At the ωB97M-V//ωB97X-D3(BJ) level, the gas-phase dissociative electron attachment e⁻ + SiMe3(NHSiMe3) → SiMe2(NHSiMe3)⁻ + CH3 (remark: not checked against measurements) shows a thermodynamic energy threshold E_thr at 0 K of 2.93 eV.
According to r2SCAN+rVV10//rev-vdW-DF2, CH₃C(CH)OH_ads on ruthenium (0001) (remark: the same calculation in rev-vdW-DF2 missed its lab check) has a formation energy (gas-phase references: CH₄, H₂O, H₂) of 2.13 eV.
At the rev-vdW-DF2//r2SCAN+rVV10 level, the etch step *OH + *OH → *O + H2O(g) (H2O forming from OH and a neighbouring OH; once the site has reacted with 2 HCl) on MgO(100) (clean surface) (computational cell spanning 1.41 nm² in the surface plane) (remark: not checked against measurements; the initial surface may have a lower form) shows a net energy change of the reaction ending in isolated products of 1.57 eV and a reaction energy (to the adsorbed products, before desorption) of 1.62 eV.
According to DFT (r2SCAN), LuTl₃ (Pm-3m) (r2SCAN lattice parameters and atomic positions) has a v_F (Fermi-surface average) of 10.6 ×10⁵ m/s.
At the DFT (PBEsol) level, a substitutional Mo impurity at the Hf site in monoclinic hafnium oxide (P2₁/c) (charge state +2) shows a minimum principal value of the onsite force-constant tensor Φ_ii of the molybdenum atom of 31.0 eV/Å², a middle eigenvalue of the on-site force-constant matrix of Mo of 32.5 eV/Å² and a Mo self-force constant along the stiffest principal axis of 35.3 eV/Å².
At the r2SCAN ΔSCF level, the Cu-vacancy pair (Cu_{Zn}–V_{O}) in zincite (zinc oxide) (charge -1, atom: Zn with 4 O at 1.95 to 1.99 Å, 3.2 Å from the defect) (remark: such values missed their lab check, which had only other elements) shows an E_B(Zn 2p) − E_B(Zn 2p, perfect crystal) of -0.48 eV, an initial-state component of the zinc 2p XPS chemical shift, referenced to the defect-free host of -0.45 eV and a ΔE_B(Zn 2p) due to final-state effects (vs. the pristine host) of -0.03 eV.
At the DFT (PBEsol) level, RP Sr₅Ti₄O₁₃ ((001) film at +3% biaxial strain, space group Cmc21, the ideal Ruddlesden-Popper cell's axes a ≤ b, single domain at 0 K and fixed strain) (remark: the same calculation in r2SCAN+rVV10 missed its lab check; the cell is polar, so this may be a frozen ferroelectric's response) shows an average static dielectric constant of 43.1, a static k value in the film thickness direction of 31.2, a static relative permittivity along the a axis of 49.1, a b-axis static dielectric constant of 49.1 and a static ε_r along c of 31.2.
According to ωB97M-V//r2SCAN+rVV10, the reaction Mg* + F* + SiH4(g) → MgH* + SiH3F(g) at a top Mg atom (originally bonded to 5 F) on MgF2(110) (1.58 nm² cell) (remark: not checked against measurements; a state may be metastable) has a ligand-uptake reaction energy of 1.36 eV.
At the hybrid DFT (HSE06) level, hydrogen interstitial near the heterointerface of an amorphous Al₂O₃ film on amorphous In₃GaZn₂O₈ (amorphous Al₂O₃ layer, 0.2 Å away from interface 2, bonded to 1 oxygen when the charge is +1 and to 1 gallium when it is -1) (remark: one site in one model; one charge is only metastable; its depth differs with its charge; this method missed its lab check; includes rebonding) shows a configuration-coordinate difference ΔQ between the +1 and -1 charge states of 16.2 amu^½ Å.
At the B2GP-PLYP-D3(BJ)//ωB97X-D3(BJ) level, the gas-phase dissociative ionization e⁻ + Zr(NEtMe)3 → Zr(NEtMe)2⁺ (rearranged) + NEtMe + 2 e⁻ (remark: not checked against measurements) shows a thermodynamic energy threshold E_thr at 0 K of 8.90 eV.
At the ωB97M-V//ωB97X-D3(BJ) level, gaseous TaF5(thf) (name: pentafluoro(tetrahydrofuran)tantalum) (remark: not checked against measurements) shows a vertical ionization potential of 11.38 eV, an adiabatic ionization potential (cation consists of loosely bound fragments) of 10.23 eV, an adiabatic EA of 0.43 eV and a negative-ion vertical detachment energy of 1.35 eV.
At the ωB97M(2)//ωB97M-V level, the gas-phase reaction La(NMe2)3 + H2O → La(NMe2)2(OH) + HNMe2 (remark: not checked against measurements; the saddle lies below the separated products; the reactants first form a complex; a lower saddle may have been missed; the barrier from the reactants' complex may be much higher) shows an enthalpy of activation at 298 K (one step, relative to separated reactants) of -75.2 kJ/mol.